Computed values

| Compound | Symmetry | System | Functional | Remark | Result |
|---|---|---|---|---|---|
| rhombohedral InFeB$_2$O$_6$ | R$\bar{3}$ | [11$\bar{2}$0] axis strained uniaxially by +2% | ωB97X | not the ground state | calculated band gap 8.43 eV |
| monoclinic Fr$_2$Rb$_2$Ag$_4$TeSe$_3$ | Cm | - | PBEsol | - | V/N 31.6 Å³/atom |
| Li2AlH5 | P4/mmm | - | PBEsol+D3(BJ) | - | CBM effective mass 0.66 mₑ |
| Cd4S2SeTe | P4mm | - | LDA | - | calculated band gap 0.00 eV |
| LaAuPd2 | R3m | on the lattice of LaAuCu2 | PBEsol+DMFT | - | largest paramagnetic-state d-shell local moment at long times 0.023 μB; maximum short-time (τ = 0) d-shell moment 0.681 μB; quasiparticle mass enhancement 1.016 |
| orthorhombic Hf$_3$TiC$_2$N$_2$ | Cmmm | - | PET-OMat-S (machine-learned potential) | - | heat of formation -1.41 eV per atom |
| tetragonal PbHg$_2$MgTe$_4$ | I$\bar{4}$ | - | SCAN | doubtful: it includes the strain energy of another functional's geometry | heat of formation -0.33 eV per atom |
| Na2CdZn3AlGaO8 | P1 | - | HSE06 | - | V/N 12.8 Å³/atom |
| orthorhombic Al$_3$GaP$_2$As$_2$ | Pmm2 | - | r2SCAN | without LO-TO splitting | top zone-centre optical mode 448 cm^-1 |
| tetragonal BaLa$_2$Cu | P4mm | - | HSE06 | - | elastic constant C$_{13}$ 14.76 GPa; elastic constant C$_{33}$ 33.96 GPa; elastic constant C$_{44}$ 11.93 GPa; isotropic Poisson ratio (VRH) 0.276; aggregate compressional wave velocity V$_P$ 2.612 km s⁻¹; shear sound speed (polycrystalline) 1.452 km s⁻¹ |
| V2TiSiC4 | P3m1 | on the lattice of Ta2TiSiC4 | LDA+SOC | - | calculated band gap 0.00 eV |
| rhombohedral Y$_2$In$_2$S | R$\bar{3}$m | - | vdW-DF2 | - | density of states N(E) averaged over approximately E$_F$ ± 0.2 eV 0.683 states/eV per atom |
| orthorhombic Cr$_2$PdNi$_3$P$_3$ | Amm2 | - | TPSS | - | total magnetic moment per atom 0.51 μ_B/atom |
| Al2PAs | P3m1 | +3% uniaxial strain along [0001] | LDA | - | V/N 21.6 Å³/atom |
| trigonal Ba$_2$LaS$_3$ | P$\bar{3}$m1 | - | LDA | - | heat of formation -2.25 eV per atom |
| yellow-phase caesium lead iodide | - | - | PBEsol | - | calculated band gap 2.38 eV |
| monoclinic InSbSeTe$_2$ | C2/m | - | LDA | - | heat of formation -0.26 eV per atom |
| Ba2HFBr2 | P-4m2 | - | vdW-DF2 | without LO-TO splitting | top zone-centre optical mode 789 cm^-1 |
| tetragonal Sr$_4$CaS$_5$ | I4/mmm | - | mBEEF | doubtful | CBM effective mass 0.45 mₑ |
| Sn2Ge2Se2STe | Pm | - | r2SCAN+rVV10 | - | m$_h$* (harmonic average over directions) 0.341 mₑ; Γ-point frequency of the computational cell's topmost phonon branch 279.2 cm^-1; mixing enthalpy with respect to Pm Sn$_2$Ge$_2$Se$_3$Te and Pm Sn$_2$Ge$_2$S$_3$Te -3.494 meV atom⁻¹ |
| tetragonal ZrPdAg | I4mm | - | r2SCAN | - | density of states N(E) averaged over approximately E$_F$ ± 0.4 eV 0.432 states/eV per atom |
| tetragonal Ba$_4$H$_4$AtCl$_3$ | I4mm | - | PET-MAD-S 1.6 (machine-learned potential) | - | shear sound speed (polycrystalline) 1.485 km s⁻¹; Θ$_D$ (elastic) 165.2 K |
| Ba3CaFe2O9 | P-3m1 | - | PBEsol | not the ground state | Θ$_D$ (elastic) 491.7 K |
| rhombohedral Ge$_2$MnSe$_4$ | R$\bar{3}$m | P = 1 GPa | HSE06 | - | total magnetic moment per atom 0.54 μ_B/atom |